First-principles data

Ca$_{2}$Pt$_{2}$In$_{3}$Sn (Cm), $\mathrm{Zn_{In}}$ defect (next to 5 Ca, 3 In, 3 Pt and 1 Sn), 16.7% Zn doping | DFT (LDA) | density of states within about 0.4 eV of the Fermi energy 0.393 states/eV per atom
Au$_{2}$Cu$_{2}$Sn$_{3}$Bi (P3m1), neutral $\mathrm{Cu_{Au}}$ defect (next to 3 Bi, 2 Cu and 3 Sn), 32-atom supercell | HISS | density of states within about 0.4 eV of the Fermi energy 0.355 states/eV per atom